First-principles data

| Formula | Space group | expt. | Functional | Result |
|---|---|---|---|---|
| LiErF$_{4}$ | #88 | refractive index 1.464 (scheelite, in the basal plane), refractive index 1.497 (single crystal, at 589 nm, along c) | r2SCAN shifted to the HSE06 gap | refractive index at 589 nm (across c) 1.48; refractive index at 589 nm (along c) 1.49 |
| RbCuF$_{3}$ | #127 | - | r2SCAN shifted to the HSE06 gap | refractive index at 589 nm (across c) 1.63; refractive index at 589 nm (along c) 1.67 |
| C$_{14}$H$_{28}$CoN$_{2}$O$_{12}$ | #2 | - | r2SCAN+U+rVV10 shifted to the HSE06 gap | refractive index at 589 nm (at 15° from a) 1.51; refractive index at 589 nm (at 36° from b) 1.73; refractive index at 589 nm (at 44° from c) 1.90 |
| Y4C7 | P21/c | - | r2SCAN shifted to the HSE06 gap | refractive index at 589 nm (at 24° from c) 3.72; refractive index at 589 nm (at 32° from a) 3.60; refractive index at 589 nm (along b) 3.70 |
| Rb₂LiTiBr₆ | #12 | - | r2SCAN+U+rVV10 shifted to the HSE06 gap | refractive index at 589 nm (at 28° from a) 1.88; refractive index at 589 nm (along b) 1.90; refractive index at 589 nm (at 25° from c) 1.93 |
| C12H15Cl2O4P | P21 | - | r2SCAN+rVV10 shifted to the HSE06 gap | refractive index at 589 nm (along b) 1.64; refractive index at 589 nm (at 39° from c) 1.71; refractive index at 589 nm (at 43° from a) 1.75 |
| Ca3ReH7 | P63/mmc | - | r2SCAN shifted to the HSE06 gap | refractive index at 589 nm (across c) 2.23; refractive index at 589 nm (along c) 2.22 |
| TaS$_{2}$Br | #63 | - | r2SCAN+rVV10 shifted to the HSE06 gap | refractive index at 589 nm (along a) 3.53; refractive index at 589 nm (along b) 2.76; refractive index at 589 nm (along c) 3.41 |
| Tb$_{2}$O$_{2}$Te | #139 | - | r2SCAN shifted to the HSE06 gap | refractive index at 589 nm (across c) 2.80; refractive index at 589 nm (along c) 2.45 |
| Rb$_{2}$BiMoO$_{4}$(PO$_{4}$) | #73 | - | r2SCAN shifted to the HSE06 gap + SOC | refractive index at 589 nm (along a) 1.87; refractive index at 589 nm (along b) 1.90; refractive index at 589 nm (along c) 1.87 |
| K$_{2}$WCl$_{2}$F$_{4}$ | #12 | - | r2SCAN+U shifted to the HSE06 gap | refractive index at 589 nm (at 25° from c) 1.61; refractive index at 589 nm (along b) 1.63; refractive index at 589 nm (at 22° from a) 1.76 |
| Sr$_{4}$CaAu$_{2}$O$_{8}$ | #139 | - | r2SCAN shifted to the HSE06 gap | refractive index at 589 nm (across c) 2.24; refractive index at 589 nm (along c) 1.98 |
| C$_{14}$H$_{12}$N$_{2}$O$_{5}$ | #2 | - | r2SCAN+rVV10 shifted to the HSE06 gap | refractive index at 589 nm (at 50° from b) 1.50; refractive index at 589 nm (nearly perpendicular to the ab plane) 2.00; refractive index at 589 nm (at 38° from a) 2.39 |
| Rb$_{2}$CmF$_{6}$ | #189 | - | r2SCAN shifted to the HSE06 gap | refractive index at 589 nm (across c) 1.48; refractive index at 589 nm (along c) 1.17 |
| LaInBr4 | R-3m | - | r2SCAN+rVV10 shifted to the HSE06 gap | refractive index at 589 nm (across c) 2.12; refractive index at 589 nm (along c) 2.22 |
| AgH$_{2}$F$_{3}$ | #15 | - | r2SCAN shifted to the HSE06 gap | refractive index at 589 nm (nearly perpendicular to the ab plane) 1.52; refractive index at 589 nm (at 3° from a) 1.55; refractive index at 589 nm (along b) 1.55 |
| C18H14BrNO2S | P-1 | - | r2SCAN+rVV10 shifted to the HSE06 gap | refractive index at 589 nm (at 20° from b) 1.64; refractive index at 589 nm (at 53° from c) 1.94; refractive index at 589 nm (at 30° from a) 2.17 |
| Li$_{6}$Co$_{2}$O$_{7}$ | #2 | - | r2SCAN+U shifted to the HSE06 gap | refractive index at 589 nm (at 20° from c) 2.48; refractive index at 589 nm (at 49° from a) 2.65; refractive index at 589 nm (at 47° from b) 2.94 |
| SrB2Br8 | C2/c | - | r2SCAN+rVV10 shifted to the HSE06 gap | refractive index at 589 nm (nearly perpendicular to the bc plane) 1.84; refractive index at 589 nm (at 7° from c) 1.86; refractive index at 589 nm (along b) 1.86 |
| C$_{15}$H$_{18}$ClNO$_{2}$ | #2 | - | r2SCAN+rVV10 shifted to the HSE06 gap | refractive index at 589 nm (at 32° from b) 1.56; refractive index at 589 nm (at 49° from a) 1.79; refractive index at 589 nm (at 38° from c) 1.89 |
| AgAlBrCl$_{3}$ | #1 | - | r2SCAN+rVV10 shifted to the HSE06 gap | refractive index at 589 nm (at 16° from c) 1.74; refractive index at 589 nm (at 47° from a) 1.77; refractive index at 589 nm (at 46° from a) 1.77 |
| La$_{2}$ZnPtO$_{6}$ | #148 | - | r2SCAN shifted to the HSE06 gap | refractive index at 589 nm (across c) 2.41; refractive index at 589 nm (along c) 2.32 |
| C$_{14}$H$_{13}$O$_{5}$P | #2 | - | r2SCAN+rVV10 shifted to the HSE06 gap | refractive index at 589 nm (at 27° from c) 1.61; refractive index at 589 nm (at 25° from a) 1.83; refractive index at 589 nm (at 43° from b) 1.99 |
| SrSn$_{2}$Se$_{3}$ | #71 | - | r2SCAN+rVV10 shifted to the HSE06 gap | refractive index at 589 nm (along a) 4.96; refractive index at 589 nm (along b) 3.98; refractive index at 589 nm (along c) 4.17 |
| LiHf2N3 | Cmcm | - | r2SCAN shifted to the HSE06 gap | refractive index at 589 nm (along a) 2.62; refractive index at 589 nm (along b) 2.47; refractive index at 589 nm (along c) 2.81 |
| CaSnB$_{2}$S$_{6}$ | #148 | - | r2SCAN shifted to the HSE06 gap | refractive index at 589 nm (across c) 3.19; refractive index at 589 nm (along c) 2.33 |
| La$_{4}$Co$_{3}$RuO$_{12}$ | #2 | - | r2SCAN+U shifted to the HSE06 gap | refractive index at 589 nm (at 24° from c) 2.44; refractive index at 589 nm (at 38° from b) 2.65; refractive index at 589 nm (at 42° from a) 2.87 |
| SrTeS3 | P212121 | - | r2SCAN+rVV10 shifted to the HSE06 gap | refractive index at 589 nm (along a) 3.08; refractive index at 589 nm (along b) 3.01; refractive index at 589 nm (along c) 3.03 |
| RbZnPuSe$_{3}$ | #63 | - | r2SCAN+rVV10 shifted to the HSE06 gap | refractive index at 589 nm (along a) 2.51; refractive index at 589 nm (along b) 2.21; refractive index at 589 nm (along c) 2.42 |
| Ra$_{4}$ZrRu$_{3}$O$_{12}$ | #166 | - | r2SCAN shifted to the HSE06 gap | refractive index at 589 nm (across c) 2.09; refractive index at 589 nm (along c) 2.68 |
| CaTa$_{2}$O$_{3}$(PO$_{4}$)$_{2}$ | #15 | - | r2SCAN shifted to the HSE06 gap | refractive index at 589 nm (along b) 1.85; refractive index at 589 nm (at 35° from a) 1.86; refractive index at 589 nm (at 31° from c) 1.88 |
| sodium beryllium phosphate (NaBePO₄) | I-4 | NaBePO4 (beryllonite, P21/c): refractive index 1.56 (at 589 nm), refractive index 1.558 (at 589 nm, monoclinic mineral) | r2SCAN shifted to the HSE06 gap | refractive index at 589 nm (across c) 1.54; refractive index at 589 nm (along c) 1.53 |